crystal  symmetry  theory  result
triclinic titanium vanadium sulfide (Ti5VS10)  P-1  r²SCAN  single-crystal elastic constant C24 10.5 GPa; single-crystal elastic constant C25 -2.7 GPa; single-crystal elastic constant C26 -2.0 GPa; single-crystal elastic constant C34 16.1 GPa; single-crystal elastic constant C35 6.8 GPa; single-crystal elastic constant C36 -1.7 GPa
hexagonal zirconium cobalt silicide (ZrCo5Si3)  P6_3/m  r²SCAN  single-crystal elastic constant C11 324 GPa; single-crystal elastic constant C12 142 GPa; single-crystal elastic constant C13 159 GPa; single-crystal elastic constant C33 334 GPa; single-crystal elastic constant C44 137 GPa